Calculated properties

Formula; Case; Theory; Remark; Result
W_4 on clean Si(100)-p(2×2) with buckled dimers; lowest-energy isomer identified, without surface reaction; rev-vdW-DF2; "the same calculation in r2SCAN+rVV10 missed its lab check; an atom lies within the surface; a much lower form may have been missed; rests on an intact structure that is metastable against reacting with the surface; the flat form isn't level"; "excess energy per atom relative to the bulk metal 1.83 eV; average energy per atom needed to remove all atoms of the cluster from the surface to vacuum as free atoms 6.91 eV; fragmentation energy, N → 2 + 2 atoms, both fragments adsorbed 2.17 eV"
Ir_4 cluster on α-cristobalite SiO2(101) with 4.9 single silanols per nm²; lowest-energy isomer identified, without surface reaction; rev-vdW-DF2; "the same calculation in r2SCAN+rVV10 missed its lab check; rests on an intact structure that is metastable against reacting with the surface"; "excess energy per atom relative to the bulk metal 3.51 eV; average energy per atom needed to remove all atoms of the cluster from the surface to vacuum as free atoms 4.20 eV; fragmentation energy, N → 2 + 2 atoms, both fragments adsorbed 4.46 eV"
W_6 on clean Ti-terminated TiN(111); lowest-energy isomer identified, without surface reaction; r²SCAN+rVV10; "this method missed its lab check; a larger cell may hold a lower, longer shape; the slab's magnetism may be an artefact"; "excess energy per atom relative to the bulk metal 1.57 eV; average energy per atom needed to remove all atoms of the cluster from the surface to vacuum as free atoms 6.79 eV; fragmentation energy, N → 4 + 2 atoms, both fragments adsorbed 1.51 eV; fragmentation energy, N → 3 + 3 atoms, both fragments adsorbed 1.89 eV"